We ran r2SCAN on recoil-free γ-ray resonance absorption by gadolinium-155 in monoclinic CsGdO12P4 (P21/c, No. 14) and found that its δ(Gd) relative to the SmPd3 source is 0.62 mm/s, its quadrupolar coupling constant at the Gd nucleus is 5.22 mm/s, its Vzz at the Gd nucleus is 11.9 ×10²¹ V/m² and its Gd quadrupolar asymmetry parameter ηQ is 0.76.
When recoil-free γ-ray resonance absorption by gadolinium-155 in monoclinic Cl6GdNp (C2, No. 5) is calculated with r²SCAN+rVV10, the δ(Gd) relative to the SmPd3 source is 0.54 mm/s, the quadrupolar coupling constant at the Gd nucleus is 1.96 mm/s, the Vzz at the Gd nucleus is 4.44 ×10²¹ V/m² and the Gd quadrupolar asymmetry parameter ηQ is 0.42.
We ran r2SCAN on recoil-free γ-ray resonance absorption by gadolinium-155 in orthorhombic CeGdS3 (Pnma, No. 62) and found that its δ(Gd) relative to the SmPd3 source is 0.55 mm/s, its quadrupolar coupling constant at the Gd nucleus is -2.61 mm/s, its Vzz at the Gd nucleus is -5.94 ×10²¹ V/m² and its Gd quadrupolar asymmetry parameter ηQ is 0.74.
When recoil-free γ-ray resonance absorption by gadolinium-155 in monoclinic GdNaO8S2 (P21/m, No. 11) is calculated with r2SCAN, the δ(Gd) relative to the SmPd3 source is 0.62 mm/s, the quadrupolar coupling constant at the Gd nucleus is 4.50 mm/s, the Vzz at the Gd nucleus is 10.2 ×10²¹ V/m² and the Gd quadrupolar asymmetry parameter ηQ is 0.59.
When the 155Gd Mössbauer spectrum of GdCuSb2 (P4/nmm) is calculated with r2SCAN, the δ(Gd) relative to the SmPd3 source is 0.67 mm/s, the quadrupolar coupling constant at the Gd nucleus is 0.57 mm/s, the Vzz at the Gd nucleus is 1.29 ×10²¹ V/m² and the Gd quadrupolar asymmetry parameter ηQ is 0.04.
We ran r2SCAN on recoil-free γ-ray resonance absorption by gadolinium-155 in rhombohedral Al8Eu3Gd (R3m, No. 160) and found that its δ(Gd) relative to the SmPd3 source is 0.41 mm/s, its quadrupolar coupling constant at the Gd nucleus is 0.72 mm/s, its Vzz at the Gd nucleus is 1.63 ×10²¹ V/m² and its Gd quadrupolar asymmetry parameter ηQ is 0.00.
When recoil-free γ-ray resonance absorption by gadolinium-155 in tetragonal Gd2Ge2Mg (P4/mbm, No. 127) is calculated with r2SCAN, the δ(Gd) relative to the SmPd3 source is 0.48 mm/s and the Gd quadrupolar asymmetry parameter ηQ is 0.95.
We ran r2SCAN on recoil-free γ-ray resonance absorption by gadolinium-155 in tetragonal Cu2GdNbO8Sr2 (I4/mcm, No. 140) and found that its δ(Gd) relative to the SmPd3 source is 0.56 mm/s, its quadrupolar coupling constant at the Gd nucleus is -2.43 mm/s, its Vzz at the Gd nucleus is -5.52 ×10²¹ V/m² and its Gd quadrupolar asymmetry parameter ηQ is 0.00.
We ran r²SCAN+rVV10 on recoil-free γ-ray resonance absorption by gadolinium-155 in orthorhombic GdHgRbS3 (Cmcm, No. 63) and found that its δ(Gd) relative to the SmPd3 source is 0.54 mm/s, its quadrupolar coupling constant at the Gd nucleus is 3.34 mm/s, its Vzz at the Gd nucleus is 7.58 ×10²¹ V/m² and its Gd quadrupolar asymmetry parameter ηQ is 0.45.
When recoil-free γ-ray resonance absorption by gadolinium-155 in orthorhombic CsCu3Gd2S5 (Cmcm, No. 63) is calculated with r2SCAN, the δ(Gd) relative to the SmPd3 source is 0.54 mm/s, the quadrupolar coupling constant at the Gd nucleus is -1.47 mm/s, the Vzz at the Gd nucleus is -3.35 ×10²¹ V/m² and the Gd quadrupolar asymmetry parameter ηQ is 0.95.
When recoil-free γ-ray resonance absorption by gadolinium-155 in hexagonal Al3CoGd3Ge2 (P-62m, No. 189) is calculated with r2SCAN, the δ(Gd) relative to the SmPd3 source is 0.41 mm/s, the quadrupolar coupling constant at the Gd nucleus is -1.52 mm/s, the Vzz at the Gd nucleus is -3.45 ×10²¹ V/m² and the Gd quadrupolar asymmetry parameter ηQ is 0.52.
When recoil-free γ-ray resonance absorption by gadolinium-155 in rhombohedral FGdO (R-3m, No. 166) is calculated with r2SCAN, the δ(Gd) relative to the SmPd3 source is 0.56 mm/s, the quadrupolar coupling constant at the Gd nucleus is 1.08 mm/s, the Vzz at the Gd nucleus is 2.45 ×10²¹ V/m² and the Gd quadrupolar asymmetry parameter ηQ is 0.00.